1. Al2Tl2TeSe3 (P3m1): LDA+SOC (remark: doubtful: it includes the strain energy of another functional's geometry) formation energy per atom -0.5 eV per atom
2. ScAgSn (F-43m): HSE06 formation energy per atom -0.5 eV per atom
3. MgHgO2 (P6_3/mmc): r2SCAN orientation-averaged phonon thermal conductivity at 300 K 21.85 W/m-K, phonon thermal conductivity κph in the plane normal to c at 300 K 19.10 W/m-K, lattice contribution to the c-axis thermal conductivity at 300 K 27.34 W/m-K, κl,avg (300 K, no isotope scattering) 22.38 W/m-K
4. AlNbO4 (P2/c): PBEsol electron band mass 1.34 m0
5. Zn8S5Te3 (P3m1): HSE06 computed minimum vertical band gap 1.186 eV
6. InSbSe3 (Cmc2_1), uniaxially strained by +3% along [100]: r2SCAN+D3(BJ) lowest optical phonon frequency at Γ (imaginary shown as negative) 37.76 cm-1
7. Ca2HgF6 (Immm), ε_biax = +2.4% in the (001) plane, all other strains zero: r2SCAN (remark: without LO-TO splitting) highest-frequency Γ mode without LO–TO splitting 353 cm-1
8. Pd3MgIn2 (P-3m1): r2SCAN formation energy per atom -0.7 eV per atom
9. Ta2VCN2 (Pm): r2SCAN+SOC DOS near EF (about ±0.2 eV) 0.270 states/eV per atom
10. La3Al (I4/mmm): AM05 computed energy gap 0.0 eV [expt.: La3Al (P63/mmc): band gap = 0 eV (a metal, no gap)]
11. TiPtAl (P6_3/mmc), uniaxially strained by +2.4% along [11-20], zero transverse strain: r2SCAN+SOC DOS near EF (about ±0.2 eV) 0.621 states/eV per atom
12. YScGe2O7 (C2): r2SCAN computed minimum vertical band gap 4.818 eV